First-principles data

Formula & Space group & Case & Theory & Remark & Result \\
\hline
monoclinic AlNbO4 & C2/m & (110) surface, 7.2 Å film & HSE & - & valence band maximum below the vacuum level 8.23 eV \\
Pd2Ni2AgIn5 & P3m1 & - & MACE-MPA-0 (machine-learned potential) & - & formation energy -0.26 eV per atom \\
Sc3Ba4O10 & No. 139 & neutral barium-site vacancy (9-fold site), 34-atom cell, from the pure elements & SevenNet-l3i5 (machine-learned potential) & - & formation enthalpy 7.93 eV \\
HgCd3S2Te2 & No. 160 & bismuth-on-tellurium substitution (next to 1 Cd and 3 Hg), 1 in 8 & r²SCAN & doubtful: the moment doesn't fit the electron count, so bands are partly filled on this k-mesh & total magnetic moment per cell 0.630 Bohr magnetons; highest spin magnetic moment among all atomic sites 0.151 Bohr magnetons \\
(110)-oriented NiPtFe4 surface & No. 47 & 8.3 Å film & PET-OMat-S (machine-learned potential) & - & surface energy 1.94 J/m² \\
(10-10)-oriented Ni5Mn surface & No. 189 & 3.7 Å film & HSE & - & net spin moment 1.41 μ_B/atom \\
Ga4SiGeTe2 & No. 82 & - & HSEsol & - & calculated electronic band gap 1.23 eV \\
SrScSb & P4/nmm & - & PET-OMat-S (machine-learned potential) & - & single-crystal elastic constant C44 23.01 GPa; Poisson's ratio νH in the Hill approximation 0.252; aggregate compressional wave velocity VP 3.825 km s⁻¹; vt (polycrystal) 2.204 km s⁻¹; θD^el 233.0 K \\